Computed values

Formula & Symmetry & System & Theory & Remark & Result \\
\hline
Mg4CaBa5 & P4/mmm & In on the Mg site (site 2 of 2), site fraction 1/16 & BEEF-vdW & doubtful: it includes the strain energy of another functional's geometry & substitution energy -0.8 eV \\
BaRbBr3 & Pmmn & (100) slab, 9.8 Å slab & r2SCAN+rVV10 & - & electron affinity 1.8 eV \\
Mg3Ga2Si3N8 & P-4 & neutral Mg-on-Ga antisite (site 2 of 2), 32-atom cell & HSE & - & calculated widest gap near the Fermi level 3.994 eV; calculated gap between filled and empty levels 0.000 eV; net spin moment of the cell 1 μB; largest spin moment on one atom 0.171 μB \\
sodium manganese trichloride (NaMnCl3) & R-3 & (10-11) slab, 10.8 Å slab & HSE & - & mean distance to the nearest neighbour 2.513 Å; distance between the film's outermost nuclei 10.52 Å; shortest distance between two atoms 2.352 Å \\
Sc5GeS5 & C2/m & N on the S site (site 2 of 3), site fraction 1/20 & SevenNet-0 (machine-learned potential) & - & substitution energy 0.7 eV \\
CoMgO3 & R-3 & (0001) slab, 13.5 Å slab & GGA-PBEsol & - & largest spin moment on one atom 0.747 μB \\
InK2Cl3 & Immm & - & MACE-MPA-0 (machine-learned potential) & - & bulk modulus 17 GPa \\
silver orthotellurate (Ag6TeO6) & R-3 & - & MACE-MPA-0 (machine-learned potential) & - & lowest optical phonon at the zone centre (negative if imaginary) 37.57 cm⁻¹ \\
Al3Cu2Sc & P6/mmm & - & r2SCAN+SOC & - & volume 16 Å³/atom \\
Ba4Sr3CaTe8 & R-3m & - & PET-MAD-S 1.6 (machine-learned potential) & - & shear modulus (Hill average) 19.57 GPa; Young's modulus (Hill average) 49.17 GPa; elastic constant C11 58.13 GPa; elastic constant C12 18.10 GPa; elastic constant C13 24.40 GPa; elastic constant C33 52.36 GPa \\
GaNbO4 & C2/m & S substituting for O (site 1 of 4), 1 in 24 & HSE & - & calculated widest gap near the Fermi level 3.827 eV; calculated gap between filled and empty levels 3.827 eV \\
In2Au2Ni3 & R-3m & (0001) slab, 13.3 Å slab & rMS-RPBEl & - & work function 4.4 eV \\
Mg3Ga2Al & Ibam & (010) surface, 21.3 Å film & rev-vdW-DF2 & doubtful & density of states within about 0.2 eV of the Fermi level 0.345 states/eV per atom \\
cadmium iodide (CdI2) & R-3m & sheet, 3-layer & DFT-LDA & - & mean electron mass 0.46 m_e \\
Rb3As2 & C2/c & (110) slab, 6.3 Å slab & HISS & - & calculated band gap 0.0 eV \\
Pd8Ir & I4/mmm & (001) slab, 3.9 Å slab & r²SCAN & - & mean distance to the nearest neighbour 2.586 Å; distance between the film's outermost nuclei 2.369 Å; shortest distance between two atoms 2.574 Å \\
Ni5As & C2/m & (110) slab, 12.2 Å slab & r²SCAN & - & work function 5.0 eV \\
Al2Ag3Au3 & P-62m & (10-10) slab, 12.5 Å slab & MS-PBEl & - & work function 4.6 eV \\
AgLaBaS3 & P21/m & (010) slab, 4.2 Å slab & GGA-PBEsol & - & surface energy 0.5 J/m2 \\
Cu3Ag2Co3 & Cm & neutral Cu vacancy (next to 2 Ag, 6 Co and 4 Cu), 24 atoms per supercell, pure elements as reference & PET-OMat-S (machine-learned potential) & - & defect formation energy 1.2 eV \\
Ni3Ti-type Pd3Zr & - & (0001) slab, 20.7 Å slab & GGA-PBEsol & - & surface energy 1.9 J/m2 \\
Al2Mn3B2 & Cmmm & neutral Mn vacancy (6-fold site), 35 atoms per supercell, pure elements as reference & GGA-PBEsol & - & defect formation energy 1.5 eV \\
Sn4CdSe5 & I4/m & (100) slab, 18.6 Å slab & HSE & - & ionization energy 4.5 eV \\
V3SiC & Pnma & (001) slab, 16.7 Å slab & r²SCAN & - & density of states within about 0.2 eV of the Fermi level 0.661 states/eV per atom \\
KScS2 & R-3m & (11-20) surface, 7.6 Å film & GGA-PBEsol & - & electron affinity 2.6 eV \\
AgBC4PN3 & R3m & - & r²SCAN & doubtful: the cell and its end members may not have kept one structure & energy of mixing from AgBC4N4 and AgBC4P4 in the P-43m structure -28.47 meV/atom \\
Hf2ZrNbN4 & R-3m & (11-20) surface, 4.7 Å film & r2SCAN+D3(BJ) & - & surface energy 3.2 J/m2 \\
CaScSe2 & R-3m & (11-20) surface, 3.9 Å film & DFT-LDA & - & density of states within about 0.2 eV of the Fermi level 0.934 states/eV per atom \\
Cu2Pt3 & R-3m & - & PET-MAD-S 1.6 (machine-learned potential) & - & volume 14 Å³/atom \\
Cd4Sn4Se5STe2 & I4mm & - & SevenNet-l3i5 (machine-learned potential) & - & highest zone-centre vibration of the computed cell 197.7 cm⁻¹; energy of mixing from Cd2Sn2Se3Te and Cd2Sn2S3Te in the P4mm structure 0.787 meV/atom \\
Rh2CaSrGe2 & P4mm & Sc on the Ca site, site fraction 1/4 & HSE & - & density of states within about 0.4 eV of the Fermi level 0.422 states/eV per atom \\
Al3In5As8 & P222 & neutral Al-on-In antisite (site 3 of 4), 32 atoms per supercell, pure elements as reference & r²SCAN & - & defect formation energy -0.5 eV \\